Computed values

Task: estimate the r²SCAN+rVV10 result for a loss peak (mostly the Si-H stretch of SiH bonded to three Si) in the infrared difference spectrum (after less before, reacting groups only, field normal to the surface, 20 cm-1 line width) of the step SiH3CH3(g) → SiH3* + CH3* (at two bonded surface atoms (bare Si and bare Si)) on Si(110) surface with all other sites capped by H (1.3 nm² surface cell) (remark: not checked against measurements; the product may have lower forms).
Answer: integrated IR intensity of a single line as high as the loss peak, per cell 14 km/mol

Task: estimate the B3LYP-D4/C-PCM result for the second TS in the In-O bond-breaking reaction of the In2O3 model cluster InCl2(H2O)-OIn(OH)2(H2O) with HF2⁻(aq) (3 further explicit waters, etchant at 1 mol/L, a path on which the metal first binds the new group; at this point: In-F forms).
Answer: In-O bond distance (bond to the leaving group) 2.140 Å, magnitude of the imaginary frequency ν‡ 81 cm^-1, incipient In–F bond length 3.010 Å and angle between the forming bond and the leaving-group bond 78 °

Task: estimate the LDA result for ZnO in the flat-layer P6_3/mmc-type hexagonal structure (planarity imposed), cation sites 8.33% occupied by Sc and 4.17% vacant for charge neutrality (zero pressure, one Zn42Sc4O48 SQS).
Answer: lattice constant a 3.385 Å and lattice constant c 4.428 Å

Task: estimate the optB86b-vdW result for a 6-layer stack of BN in Ab Bc Ca Bc Ca Ab stacking (sites lettered from the bottom, anions in capitals) (remark: not checked against measurements; this method probably binds layers somewhat too strongly).
Answer: per-interface interlayer cohesive energy 25.66 meV Å⁻²

Q: What does RPBE ΔSCF on r²SCAN+rVV10 geometries give for an N atom (in C4H12HfN2; bonded to 2 C and Hf) of the adsorbed product of the step Hf(NMe2)3* → Hf(NMe2)2* + NMe2* (earlier: Hf(NMe2)4 dissociates at its bond to NMe2) on pristine TiN (100) facet (adsorption density 0.86 nm⁻²) (remark: not checked against measurements; the program warned about the relaxation's electronic state; the product may have lower forms; the hole is probably overscreened in this small cell)?
A: The BE(N 1s) + Φ(adsorbate-free surface) − BE(N 1s, N bonded to 2 C and Hf in Hf(NMe2)4 gas) is -1.80 eV.

Q: What does ωB97M-V/C-PCM//B3LYP-D4 with no outer waters and a literature proton hydration energy give for the aqueous equilibrium [Ca(C3H3O4)(H2O)6]⁺ + H2O ⇌ [Ca(C3H2O4)(H2O)7] + H⁺ (ligand, in any protonation state: malonate) (remark: the same calculation in ωB97M-V/SMD missed its lab check)?
A: The pKa value at 25 °C is 6.8.

Q: What does rev-vdW-DF2 give for the band of the rock of CH3 bonded to three Ru (the higher in wavenumber of 2 such; one mode per cell) at the reacting site after the step GaMe3 → GaMe2* + Me* on bare Ru(0001) (1.0 nm² cell) (remark: not checked against measurements; the product may have lower forms)?
A: The infrared intensity per cell for polarization perpendicular to the surface is 0.0 km/mol.

Q: What does ωB97M-V/SMD//B3LYP-D4 give for NH3-assisted water attack on Si(OH)3–OB(OH)2 with Si–O bond rupture in the aqueous phase (molecular model of borosilicate glass) (associative attack at 1 molar etchant, with 3 more water molecules included explicitly) (remark: this method missed its lab check)?
A: The free energy of activation ΔG_act (25 °C, max. rise from reactants or any prior minimum) is 53.5 kJ/mol, the log10 k (Eyring, per bond, k in s⁻¹, 25 °C, 1 M etchant) is 3.4 and the decimal logarithm of the second-order Eyring rate coefficient per bond in dm³ mol⁻¹ s⁻¹ at 25 °C and infinite dilution is 3.4.

Task: estimate the HSE06 on r²SCAN geometries result for a metal with a share of the trapped electrons at an O vacancy (charge 0) in a-In–Ga–Zn–O with cation ratio In:Ga:Zn = 2:1:3 (remark: such values missed their lab check, which had only other elements; a learned potential made the glass; some sites may ionize in a larger cell; some sites include a lasting rearrangement of the glass).
Answer: average absolute ¹¹⁵In quadrupole coupling constant C_Q over 24 sites occupied by In 256 MHz, ¹¹⁵In nuclear quadrupole coupling constant C_Q (absolute value, minimum over 24 indium sites) 82 MHz, largest absolute ¹¹⁵In quadrupole coupling constant C_Q among 24 sites where the atom is In 472 MHz, ¹¹⁵In C_Q magnitude std. dev. (1σ, 24 In sites) 98 MHz, mean absolute ¹¹⁵In NQCC (C_Q) for the 4 sites with 3 O in the first coordination shell 336 MHz and mean absolute ¹¹⁵In NQCC (C_Q) for the 15 sites with 4 O in the first coordination shell 241 MHz

Q: What does DD-RSH-CAM give for Sr on Ge's site in alpha-quartz GeO2 [P3121] (remark: this charge state isn't settled)?
A: The nearest-neighbour Sr–O distance, charge state +4 is 2.49 Å, the off-center displacement of Sr (charge state +4) is 1.82 Å, the nearest-neighbour Sr–O distance, charge state +3 is 2.30 Å, the off-center displacement of Sr (charge state +3) is 1.16 Å, the nearest-neighbour Sr–O distance, charge state 0 is 2.42 Å and the off-center displacement of Sr (charge state 0) is 1.44 Å.

Task: estimate the r²SCAN+rVV10 result for a short-circuited Mo(110)/Hf0.5Zr0.5O2(001)/Mo(110) capacitor with a polar Pca2_1 film (8-cation-layer monodomain film, cation-ordered, sharp interfaces, bcc Mo electrodes strained to the film lattice, 1/2 excess N per terminal cation at the top interface, P referenced to cubic fluorite and directed toward the top electrode) (remark: not checked against measurements).
Answer: ΔΦ_Bn (top interface, vs. stoichiometric interface) 0.22 eV

Task: estimate the DD-PBE0 on HSE06 geometries result for Ca on Y's site next to Zr on Y's site in cubic Y2O3 [Ia-3] (charge -1, spin 1/2, on the Y site with 6 O at a mean 2.28 Å and the Y site with 6 O at a mean 2.28 Å, about C1 symmetry, nucleus: Y with 6 O at 2.24 to 2.39 Å, 3.8 Å from the atom with the most spin) (remark: hardly checked against measurements for such a metal; the orbital term is left out, and may be large; the isotropic part lacks core polarization).
Answer: isotropic hyperfine constant a of yttrium-89 -14.8 MHz and ⁸⁹Y dipolar hyperfine coupling constant T (A∥ = A_iso + 2T) -2.38 MHz

Q: What does LDA on r²SCAN+rVV10 geometries give for a freestanding (011)-oriented ZrO2 thin film 8 cation layers thick, cut from the ferroelectric orthorhombic Pca2_1 phase (polar axis: c, surface substitution: one O by 2 F, substitutions per face: 3, cell area: 38 Å²) (remark: not checked against measurements)?
A: The vacuum-level shift on going from the negatively to the positively polarised face is -0.32 eV.

Task: estimate the r²SCAN on r²SCAN+rVV10 geometries result for the reaction As-Se + NH3 → As-NH2 + H-Se of one molecule with one As-Se bond in As2Se3 (amorphous) (single typical site: bond length 2.42 Å, As under attack with 3 Se neighbors, departing Se with 2 As neighbors and a bond angle of 100°) (remark: not checked against measurements; a learned potential made the glass).
Answer: energy of the pre-reaction complex relative to the gas-phase molecule and the bare glass 0.52 eV

Q: What does RPBE//r²SCAN+rVV10 give for the reaction Cu* + 2 Cl* + 2 Htfac(g) → Cu vacancy + Cu(tfac)2(g) + 2 HCl(g) (tfac = trifluoroacetylacetonate) at a top Cu atom (originally bonded to 4 Cl) on CuCl2 surface with (001) orientation (1.67 nm² supercell) (remark: r2SCAN+rVV10 missed its lab check on which materials etch; a lower magnetic state may exist; its electronic state is in doubt)?
A: The ΔE_rxn per atom removed (overall reaction) is 1.41 eV.

Task: estimate the r²SCAN result for an O atom (bonded to 4 In; 3.56 Å from the defect) at interstitial H (charge -1; as a hydroxyl; nearest metals In at 2.6 Å, In at 2.7 Å, In at 2.8 Å, In at 3.5 Å and In at 3.6 Å) in a-In2O3 (remark: not checked against measurements; a learned potential made the glass; the structure isn't a minimum in HSE06; it may ionize in a larger cell; metals trap two of the electrons, and in HSE06 such forms are almost never as stable as charge +1; includes a lasting rearrangement of the glass; without the cell's charged background, about 0.2 eV higher per unit of positive charge; with the core hole its sign may differ).
Answer: O 1s binding energy shift in the initial-state approximation, relative to the O mean in the pristine film -0.50 eV and O 1s binding energy shift in the initial-state approximation, relative to the same atom without the defect 0.13 eV

Q: What does r²SCAN with semicore states give for an O atom (bonded to 2 Ga and 1 Zn at 1.84 to 2.03 Å) in amorphous Ga-Zn oxide (Ga:Zn = 1:1) (defect-free, quenched sample 5) (remark: such values missed their lab check; a learned potential made the glass)?
A: The ¹⁷O quadrupolar coupling constant C_Q is 4.34 MHz.

Task: estimate the HSE result for a Si vacancy near the interface of SiO2 on 4H-SiC(1-100) (1.0 Å into the 4H-SiC from interface 1, at a site bonded to 3 C + 1 O) (remark: one site in one model; one charge is only metastable; includes a wider rearrangement of the stack; its rebonding leaves an atom further out short of a bond; not converged with the cell's size; this method missed its lab check).
Answer: (-3/-4) charge transition level above the a-SiO2 VBM 5.63 eV and thermodynamic transition level (-3/-4), energy below the conduction band minimum of amorphous SiO2 1.84 eV

Task: estimate the DD-PBE0 on HSE06 geometries result for the Cl–C complex (ClC–CSi) in 4H-carborundum (4H polytype, charge +2, spin 1/2, on the hexagonal site of Si and the quasi-cubic site of C, about Cs symmetry, nucleus: Si with 4 C at 1.87 to 1.91 Å, 2.61 Å from the atom with the most spin, mean of 2 alike).
Answer: integrated spin magnetization in the atom's Voronoi volume 0.038 electrons

Q: What does r²SCAN give for the Sb–N complex (SbGe–NGe) in germanium (Ge) (at the measured lattice, charge 0, atom: Ge with 1 N at 1.94 Å and 3 Ge at 2.44 to 2.53 Å, 1.9 Å from the defect)?
A: The net Bader charge on Ge in the ground state is 0.50 e and the Ge Bader charge variation ΔQ with respect to the perfect lattice is 0.50 e.

Task: estimate the r²SCAN result for the Cu–Ca complex (Cu_{i}–Ca_{Al}) in alpha-aluminum(III) oxide [R-3c, #167] (lowest-energy structure taken separately for each charge) (remark: the supercell may bias an open shell's anisotropy; not checked against measurements).
Answer: slope of defect formation energy vs. (001) biaxial tensile strain, charge state +1, Fermi level at VBM -426 meV/%, dE_f/dε for uniaxial stress ∥ [100] (ε > 0 in tension, q = +1, E_F = E_VBM, min. over orientations) -158 meV/% and strain coefficient of the formation energy (tension positive) for uniaxial loading along [100] with free lateral relaxation, most positive over orientations, charge +1, Fermi level at E_V -137 meV/%

Q: What does PBEsol on rescaled r²SCAN geometries give for the Zr-S pair (Zr on Cu's site and S on Cu's site) in copper (Cu) [Fm-3m, #225] (supercell size: 108 sites) (remark: not checked against measurements; only an order of magnitude, with no vibrational entropy)?
A: The log10 of the equilibrium association constant K = [XY]/([X][Y]) in dilute solution at 100 °C (pair and free-solute concentrations per host atom) is 7.4 and the log10 of the equilibrium association constant K = [XY]/([X][Y]) in dilute solution at 400 °C (pair and free-solute concentrations per host atom) is 4.6.

Q: What does r²SCAN on HSE06 geometries give for the vacancy–Ti complex (VO–TiHf) in zircon-type hafnium(IV) silicate (charge +1, spin 1/2, about Cs symmetry, nucleus: O with 1 Si at 1.62 Å, 1 Hf at 2.09 Å and 1 Ti at 2.16 Å, 2.16 Å from the atom with the most spin, mean of 2 alike) (remark: the sign means little, as η is near 1)?
A: The quadrupolar coupling constant χ of oxygen-17 is -2.52 MHz.

Q: What does transition-state theory on r²SCAN+rVV10 give for the reaction Si-H + HCl → Si-Cl + H2 of one molecule with one Si-H bond in hydrogenated amorphous silicon carbonitride (a-SiCN:H, 21 at.% H, Si46N32C26H28 cell) (single representative bond, r = 1.5 Å, attacked Si: r(Si-H) = 1.50 Å, r(Si-C) = 1.78/1.82/1.97 Å, leaving H: bound to 1 Si) (remark: not checked against measurements; the glass is a bond-switching model; other bonds change too; no tunnelling or back reaction)?
A: The log10 prefactor (s⁻¹, incl. ZPE term, 25 °C) is 12.6, the log10 prefactor (s⁻¹, incl. ZPE term, 400 °C) is 12.5 and the log10 prefactor (s⁻¹, incl. ZPE term, 900 °C) is 12.5.